Q: What does GGA-PBEsol give for Cd3SSe5Zn3 [P3m1, no. 156] (remark: doubtful: it includes the strain energy of another functional's geometry)?
A: The formation energy is -0.59 eV per atom.

Task: estimate the r2SCAN meta-GGA result for a two-dimensional crystal of MoS4W (remark: doubtful: it includes the strain energy of another functional's geometry).
Answer: formation energy -0.78 eV per atom

Q: What does PET-OMat-S (machine-learned potential) give for CdMgNiY2 [Cmmm, no. 65]?
A: The formation energy is -0.35 eV per atom.

Q: What does r2SCAN meta-GGA give for Ge4Li9 [P63/mmc, no. 194] (remark: doubtful: it includes the strain energy of another functional's geometry)?
A: The formation energy is -0.37 eV per atom.

Task: estimate the SCAN result for HfO6Sr2Ti [Pmm2, no. 25] (remark: doubtful: it includes the strain energy of another functional's geometry).
Answer: formation energy -3.62 eV per atom

Q: What does DFT-LDA give for In4SeS3 [Pm]?
A: The formation energy is -0.58 eV per atom.

Q: What does rev-vdW-DF2 give for PdMoSe4 [P2/m]?
A: The formation energy is -0.26 eV per atom.

Task: estimate the DFT-LDA result for MoO6W [P4mm, no. 99].
Answer: formation energy -2.40 eV per atom

Task: estimate the PBE+U result for Cu3Mn2O6Pd [C2, no. 5].
Answer: formation energy -1.24 eV per atom

Q: What does GGA-PBE give for Y2Sc3InN6 [Cm]?
A: The formation energy is -1.44 eV per atom.

Task: estimate the PET-MAD-S 1.6 (machine-learned potential) result for CNRuTi [R3m, no. 160].
Answer: formation energy -0.59 eV per atom

Task: estimate the BLYP result for Ge3Si4Sn [P3m1, no. 156].
Answer: formation energy 0.10 eV per atom

Task: estimate the GGA-PBEsol result for GaIn3SeTe3 [Immm, no. 71].
Answer: formation energy -0.29 eV per atom

Task: estimate the TPSS result for In5PSb4 [R3m, no. 160] (remark: doubtful: it includes the strain energy of another functional's geometry).
Answer: formation energy -0.06 eV per atom

Q: What does GGA-PBE give for β-molybdenum disilicide?
A: The formation energy is -0.47 eV per atom.
As measured, MoSi2 (I4/mmm) has a formation enthalpy of -132 kJ/mol, or -0.456 eV/atom.

Task: estimate the DFT-LDA result for NNbTa [P31m, no. 157] (remark: doubtful: it includes the strain energy of another functional's geometry).
Answer: formation energy -1.34 eV per atom